First-principles data

low-cristobalite SiO₂(101) (single-silanol coverage: 4.9 nm⁻²), band of the O-H stretch of weakly hydrogen-bonded OH bonded to Si (the higher in wavenumber of 2 such; 2 modes per cell) at the reacting site before the step Sn-O-H* + HfCl4 → Sn-O-HfCl3* + HCl (earlier: SnCl4 binds at O-H and loses Cl as HCl, then H2O replaces the grafted group's Cl with OH, releasing HCl (three times)), 1.6 nm² per periodic cell / rev-vdW-DF2 (remark: such values missed their lab check in r2SCAN+rVV10) / harmonic wavenumber (intensity-weighted mean) 3623 cm-1